Simulation summary

ordered MgGe0.5Si0.5As2 (space group I-42m, No. 121)
functional: PET-MAD-S 1.6 (machine-learned potential)
atomic volume: 24.1 Å3/atom

AlPd2Mg2 (space group Immm, No. 71)
functional: PET-OMat-S (machine-learned potential)
atomic volume: 17.7 Å3/atom